Calculated properties

La2Mo2O7 (space group Pnnm)
functional: r2SCAN+U shifted to the HSE06 gap
refractive index for 589 nm light polarised parallel to the a-axis: 2.78
real part of the refractive index for E ∥ b at 589 nm: 2.45
refractive index for 589 nm light polarised parallel to the c-axis: 2.61

rhombohedral CrKSe₂ (space group No. 166)
functional: r2SCAN shifted to the HSE06 gap
n⊥c (λ = 589 nm): 3.41
refractive index for 589 nm light polarised parallel to the c-axis: 2.79

rhombohedral Mn₃CdI₈ (space group No. 166)
functional: r2SCAN+U+rVV10 shifted to the HSE06 gap
n⊥c (λ = 589 nm): 2.30
refractive index for 589 nm light polarised parallel to the c-axis: 2.23

rhombohedral Sn₂PbBr₆ (space group No. 166)
functional: r2SCAN+rVV10 shifted to the HSE06 gap
n⊥c (λ = 589 nm): 2.44
refractive index for 589 nm light polarised parallel to the c-axis: 2.35

orthorhombic MnAg₂GeTe₄ (space group No. 31)
functional: r2SCAN+rVV10 shifted to the HSE06 gap
refractive index for 589 nm light polarised parallel to the a-axis: 3.24
real part of the refractive index for E ∥ b at 589 nm: 3.24
refractive index for 589 nm light polarised parallel to the c-axis: 3.53

tetragonal NpRa₂S₆ (space group No. 137)
functional: r2SCAN+rVV10 shifted to the HSE06 gap
n⊥c (λ = 589 nm): 2.83
refractive index for 589 nm light polarised parallel to the c-axis: 2.59

HfAs2O7 (space group C2/c)
functional: r2SCAN shifted to the HSE06 gap
RI at 589 nm (vibration direction 7° from a): 1.76
real part of the refractive index for E ∥ b at 589 nm: 1.77
refractive index at 589 nm approximately along c*: 1.79

monoclinic Fe₂LuO₄ (space group No. 6)
functional: r2SCAN+U shifted to the HSE06 gap
refractive index for 589 nm light polarised parallel to the a-axis: 1.53
refractive index at 589 nm approximately along c*: 2.26
refractive index at 589 nm in a direction 5° from the b axis: 2.46

orthorhombic SnKCsO₃ (space group No. 63)
functional: r2SCAN shifted to the HSE06 gap
refractive index for 589 nm light polarised parallel to the a-axis: 1.76
real part of the refractive index for E ∥ b at 589 nm: 1.77
refractive index for 589 nm light polarised parallel to the c-axis: 1.81

triclinic Ti₄Y₃CaO₁₂ (space group No. 1)
functional: r2SCAN+U shifted to the HSE06 gap
refractive index (589 nm, 26° from c): 1.32
RI at 589 nm (vibration direction 49° from a): 1.62
refractive index at 589 nm in a direction 44° from the b axis: 2.38

tetragonal Fr₃Ge₂Cl₇ (space group No. 139)
functional: r2SCAN+rVV10 shifted to the HSE06 gap
n⊥c (λ = 589 nm): 2.42
refractive index for 589 nm light polarised parallel to the c-axis: 2.11

triclinic C₂H₆BiN₉OS (space group No. 2)
functional: r2SCAN+rVV10 shifted to the HSE06 gap
refractive index at 589 nm in a direction 27° from the b axis: 1.86
RI at 589 nm (vibration direction 37° from a): 2.00
refractive index (589 nm, 33° from c): 2.49

Ce2Ta2O7Cl2 (space group C2/m)
functional: r2SCAN+U shifted to the HSE06 gap
refractive index (589 nm, 31° from c): 2.10
real part of the refractive index for E ∥ b at 589 nm: 2.13
RI at 589 nm (vibration direction 55° from a): 2.14

triclinic Ru₂Bi₄O₁₁ (space group No. 2)
functional: r2SCAN shifted to the HSE06 gap
RI at 589 nm (vibration direction 45° from a): 3.64
refractive index at 589 nm in a direction 42° from the b axis: 3.83
refractive index (589 nm, 21° from c): 4.46

orthorhombic TiZrCuO₅ (space group No. 19)
functional: r2SCAN shifted to the HSE06 gap
refractive index for 589 nm light polarised parallel to the a-axis: 2.16
real part of the refractive index for E ∥ b at 589 nm: 2.29
refractive index for 589 nm light polarised parallel to the c-axis: 2.15

triclinic CsMn(HSO₄)(SO₄)·2H₂O (space group No. 1)
functional: r2SCAN+U shifted to the HSE06 gap
refractive index (589 nm, 19° from c): 1.55
RI at 589 nm (vibration direction 7° from a): 1.56
refractive index at 589 nm in a direction 30° from the b axis: 1.58

triclinic MoTl₃Br₂Cl₆ (space group No. 2)
functional: r2SCAN+U+rVV10 shifted to the HSE06 gap
refractive index at 589 nm in a direction 32° from the b axis: 2.27
RI at 589 nm (vibration direction 29° from a): 2.31
refractive index (589 nm, 25° from c): 2.58

triclinic C₁₄H₂₀CuN₁₀O₈ (space group No. 2)
functional: r2SCAN+rVV10 shifted to the HSE06 gap
RI at 589 nm (vibration direction 30° from a): 1.52
refractive index (589 nm, 30° from c): 1.73
refractive index at 589 nm in a direction 37° from the b axis: 1.76

Cs2GdYO4 (space group P-3m1)
functional: r2SCAN shifted to the HSE06 gap
n⊥c (λ = 589 nm): 1.98
refractive index for 589 nm light polarised parallel to the c-axis: 1.93

triclinic MnLiHP₂O₇ (space group No. 2)
functional: r2SCAN+U shifted to the HSE06 gap
refractive index at 589 nm in a direction 45° from the b axis: 1.62
RI at 589 nm (vibration direction 22° from a): 1.64
refractive index (589 nm, 48° from c): 1.67

monoclinic ULa₂Ca₃P₆ (space group No. 12)
functional: r2SCAN+rVV10 shifted to the HSE06 gap
refractive index at 589 nm approximately along c*: 3.28
real part of the refractive index for E ∥ b at 589 nm: 3.94
RI at 589 nm (vibration direction 7° from a): 4.19

rhombohedral Ba₃AlB₃O₉ (space group No. 148)
functional: r2SCAN shifted to the HSE06 gap
n⊥c (λ = 589 nm): 1.78
refractive index for 589 nm light polarised parallel to the c-axis: 1.77

monoclinic C₃H₁₀NI (space group No. 11)
functional: r2SCAN+rVV10 shifted to the HSE06 gap
refractive index (589 nm, 37° from c): 1.72
real part of the refractive index for E ∥ b at 589 nm: 1.72
RI at 589 nm (vibration direction 50° from a): 1.77

NaLi3ZnTeO6 (space group C2)
functional: r2SCAN shifted to the HSE06 gap
refractive index at 589 nm approximately along c*: 1.77
real part of the refractive index for E ∥ b at 589 nm: 1.80
RI at 589 nm (vibration direction 4° from a): 1.81

tetragonal Mg(VO)₂(PO₄)₂·4H₂O (space group No. 87)
functional: r2SCAN+U shifted to the HSE06 gap
n⊥c (λ = 589 nm): 1.63
refractive index for 589 nm light polarised parallel to the c-axis: 1.76

NaSb2F7·H2O (space group P21/c)
functional: r2SCAN shifted to the HSE06 gap
RI at 589 nm (vibration direction 17° from a): 1.62
real part of the refractive index for E ∥ b at 589 nm: 1.65
refractive index (589 nm, 23° from c): 1.66

monoclinic SnNa₂F₄ (space group No. 15)
functional: r2SCAN shifted to the HSE06 gap
real part of the refractive index for E ∥ b at 589 nm: 1.59
refractive index (589 nm, 4° from c): 1.61
refractive index at 589 nm for light polarized almost perpendicular to the bc plane: 1.62

orthorhombic Ag₂H₂P₂O₇ (space group No. 70)
functional: r2SCAN shifted to the HSE06 gap
refractive index for 589 nm light polarised parallel to the a-axis: 1.71
real part of the refractive index for E ∥ b at 589 nm: 1.70
refractive index for 589 nm light polarised parallel to the c-axis: 1.72

monoclinic HfNa₂Se₃ (space group No. 12)
functional: r2SCAN shifted to the HSE06 gap
refractive index n for 589 nm light polarised normal to (001): 2.60
real part of the refractive index for E ∥ b at 589 nm: 2.82
refractive index for 589 nm light polarised parallel to the a-axis: 2.86

LaMoO4 (space group P4/nbm)
functional: r2SCAN+U shifted to the HSE06 gap
n⊥c (λ = 589 nm): 2.26
refractive index for 589 nm light polarised parallel to the c-axis: 2.34

rhombohedral AgVO₃ (silver vanadium trioxide) (space group No. 148)
functional: r2SCAN shifted to the HSE06 gap
n⊥c (λ = 589 nm): 2.97
refractive index for 589 nm light polarised parallel to the c-axis: 2.70

rhombohedral MnTl₂Te₃O₁₂ (space group No. 166)
functional: r2SCAN shifted to the HSE06 gap
n⊥c (λ = 589 nm): 2.18
refractive index for 589 nm light polarised parallel to the c-axis: 2.27